At the DD-RSH-CAM level, substitutional Sn on the Sc site (Sn_Sc) in monoclinic ordered Sc0.125Al0.875N in Cm (ordered alloy) (remark: a further charge may be stable; this method missed its lab check) shows a highest stable charge of 1 e and a lowest stable charge of -1 e.
At the HSE06 on r2SCAN geometries level, an O atom (bonded to 1 In and 3 Zn; 3.00 Å from the defect) at interstitial H (charge -1; as a hydroxyl; nearest metals Ga at 2.7 Å, In at 2.8 Å, In at 2.8 Å, Zn at 2.9 Å and In at 2.9 Å) in InGaZnO4 in the amorphous state (remark: such values missed their lab check; a learned potential made the glass; it may ionize in a larger cell; metals trap two of the electrons, and in HSE06 such forms are almost never as stable as charge +1) shows a quadrupole coupling C_Q of ¹⁷O of 1.24 MHz.
At the PBEsol ΔSCF on r2SCAN+rVV10 geometries level, a surface Ru atom (bonded to 9 Ru, and to N of the adsorbate; 1.1 Å below the adsorbate-free surface's top heavy atom; one of 2 alike) beside intact adsorbed Mo(NMe2)4 on O(2×2)/Ru(0001) surface with hcp-site O at 1/4 ML coverage (adsorbed at a surface density of 0.99 × 10¹⁴ per cm²) (remark: its lab check passed, but had no case like this; partly dissociated, with a bond stretched by over 18%) shows a core-level Ru 3d5/2 binding energy (from the Fermi level, calibrated to one measured line) of 279.73 eV and a core-level Ru 3d5/2 binding-energy shift (relative to the substrate's own line) of -0.27 eV.
At the DFT-r2SCAN level, Mg on Zr's site in monoclinic ZrO2 in P21/c (charge -2) shows a Bader charge of Zr (mean over 3 atoms 3.4 Å from the defect's centre) of 2.65 e, a Bader charge of Zr (mean over 2 atoms 3.5 Å from the defect's centre) of 2.66 e, a Bader charge of Zr (one atom 3.6 Å from the defect's centre) of 2.65 e, a Bader charge of O (one atom 3.7 Å from the defect's centre) of -1.30 e and a Bader charge of Zr (one atom 3.8 Å from the defect's centre) of 2.63 e.
At the DFT-r2SCAN level, AlN (wurtzite), Ca content 16.7% and Hf content 16.7% of cation sites ((0001) growth plane, -3% biaxial strain, one quasi-random Al32Ca8Hf8N48 simulation cell, free of domain walls) (remark: the same calculation in r2SCAN+rVV10 missed its lab check) shows a piezoelectric constant d33,f of a clamped film (along its normal) of 3.37 pm/V.
At the DFT-r2SCAN level, Si-terminated fluorite CoSi2(111) with an ordered adlayer of one O atom per primitive surface cell ((Co) subsurface layer 0.77 Å below the top layer as cut, p(1×1) cell) (remark: not checked against measurements; the layer's order was imposed; the layer has no moiré or disorder to scatter from) shows a fraction of electrons reflected into another band of 0.43.
At the rev-vdW-DF2//r2SCAN+rVV10 level, an inhibitor layer of 3-hexyne (bound by hexyne + H* → C6H11*) on amorphous SiO2 surface bearing 4.1 OH groups per nm² (A = 1.45 nm² per cell) (remark: r2SCAN+rVV10 missed its lab check on layers' densities and losses; one patch of a glass that a learned potential made; the slab has a lower form; this layer may not form) shows a saturation coverage (until sites run out or further molecules gain over 0.7 eV less than the first) of 3.4 molecules per nm².
At the DFT-r2SCAN level, substitutional Pd on the Ga site (Pd_Ga) in GaN (spin state with total moment 2 μB for defect charge -1 and 1 μB for defect charge -2) (remark: one charge would lose its carrier to a band; the carrier changes its orbital on the way; from an extrapolated curve; such barriers missed their lab check, and real ones can be far lower) shows a classical capture barrier from the configuration-coordinate curves (hole capture at charge -2) of 1.86 eV.
At the RPBE//rev-vdW-DF2 level, the reaction CHCCHCHC* → CHCCH* + CHC* on N-terminated ε-TaN(10-11) (remark: the barrier may be far too high, as the path may not begin at the reactant's lowest pose) shows an activation barrier from the adsorbed reactant of 1.44 eV.
According to LAK on r2SCAN geometries, a Zn atom (bonded to 4 O at 1.90 to 2.12 Å) in amorphous In-Ga-Zn-O (In:Ga:Zn = 2:1:2) (non-defective cell, melt-quench realization 4) (remark: such values missed their lab check; a learned potential made the glass) has a quadrupole coupling C_Q of ⁶⁷Zn of 22.4 MHz.
At the LC-ωPBE-D3(BJ)/SMD//B3LYP-D4 with no outer waters level, the reaction [Ni(H2O)6]²⁺ + H2PO2⁻ ⇌ [Ni(H2PO2)(H2O)5]⁺ + H2O in aqueous solution (ligand, in any protonation state: hypophosphite) (remark: the same calculation in ωB97M-V/SMD missed its lab check; the method's mean absolute error on like measurements is 8.8 log units) shows a log10 of the binding constant at 25 °C of 6.9.
At the scalar-relativistic PBE0 level, an isolated pair of neutral V and Lu atoms (lowest electronic state found, head-on collision, by centre-of-mass energy) (remark: not checked against measurements) shows a distance of closest approach (at 1 eV) of 1.897 Å, a distance of closest approach (at 3 eV) of 1.729 Å, a distance of closest approach (at 10 eV) of 1.511 Å, a distance of closest approach (at 30 eV) of 1.295 Å, a distance of closest approach (at 100 eV) of 1.043 Å and a distance of closest approach (at 300 eV) of 0.830 Å.
According to TASK on r2SCAN+rVV10 geometries, a short-circuited Pt(111)/wurtzite Al0.67Sc0.33N(0001)/Pt(111) capacitor (8 cation planes thick, ordered alloy with zigzag chains of the rarer cation, fcc Pt strained to fit the film, abrupt single-domain model, with 1/3 N added for each outermost cation at its top interface, polarized toward the top interface) (remark: not checked against measurements) has an out-of-plane electric field in the film (negative if it opposes the polarization) of 2.0 MV/cm.
At the ωB97M-V//r2SCAN+rVV10 level, the reaction [C6H5S]* + Mo(CO)6 → [C6H5S]Mo(CO)5* + CO at a full inhibitor layer of benzenethiol (bound by PhSH + NH2* → C6H5S* + NH3; 3.4 per nm²), less one molecule per cell, on amorphous Si3N4 with 4.3 NH2 and 4.3 NH per nm² (1.16 nm² cell) (remark: not checked against measurements; its edge-sharing tetrahedra may be unusually reactive; one patch of a glass that a learned potential made; the slab has a lower form) shows a reaction energy (from the separated reactants to the adsorbed products) of 1.17 eV and a reaction energy (from the separated reactants to the separated products) of 1.17 eV.
According to DFT-r2SCAN, cubic Ge in Fd-3m (stretched along [100], otherwise unconstrained) has a transverse strain (along [010], at 30% tensile strain) of -5.4 %.
According to RPBE ΔSCF on r2SCAN+rVV10 geometries, a C atom (bonded to 2 H, C and Al, and to Al of the surface) of intact adsorbed AlEt3 on NiAl(110) (clean surface) (adsorbed at a surface density of 1.08 × 10¹⁴ per cm²) (remark: not checked against measurements) has a core-level C 1s binding-energy shift (relative to C bonded to 2 H, C and Al in gaseous AlEt3, after adding the adsorbate-free surface's work function) of -1.14 eV.